Calculated properties

Calculations on LaBi2FeO6 (R3) with PBE (remark: doubtful) yield a directionally averaged hole effective mass (harmonic mean) of 2.131 mₑ.

With PW91, we obtain for Hf3ZrO8 (I-42m) (-1% uniaxial strain along [001]) (remark: doubtful) a directionally averaged hole effective mass (harmonic mean) of 1.886 mₑ.

With rev-vdW-DF2, we obtain for alpha-MgSO4 a directionally averaged hole effective mass (harmonic mean) of 2.047 mₑ.

With r²SCAN+rVV10, we obtain for ZnCdGa4Se8 (C2) a directionally averaged hole effective mass (harmonic mean) of 0.374 mₑ.

Calculations on In3ScO6 (R3) (on the lattice of In3GaO6) with PBE (remark: doubtful) yield a directionally averaged hole effective mass (harmonic mean) of 2.041 mₑ.

With PBEsol, we obtain for BaPb2As2O8 (P1) a directionally averaged hole effective mass (harmonic mean) of 1.612 mₑ.

With PBE, we obtain for Ga2AlP3 (P3m1) (+2.4% shear strain between [11-20] and [1-100]) a directionally averaged hole effective mass (harmonic mean) of 0.252 mₑ, a strain energy of 2.020 meV per atom and a shear stress τ of 1.296 GPa.

Calculations on Hf2ZrO6 (I4/mmm) with r2SCAN (remark: doubtful) yield a directionally averaged hole effective mass (harmonic mean) of 0.711 mₑ.

With r²SCAN+rVV10, we obtain for PbSnSSe (Amm2) (-2% uniaxial strain along [100]) (remark: doubtful) a directionally averaged hole effective mass (harmonic mean) of 0.163 mₑ.

With r²SCAN+D3(BJ), we obtain for TaNb2VO10 (Pm) (remark: doubtful) a directionally averaged hole effective mass (harmonic mean) of 2.113 mₑ.

With PBEsol, we obtain for InAl4Sb5 (R3m) (at 1 gigapascals) a directionally averaged hole effective mass (harmonic mean) of 0.170 mₑ.

Calculations on KNaGeAs2 (Ima2) with PBE yield a directionally averaged hole effective mass (harmonic mean) of 1.403 mₑ.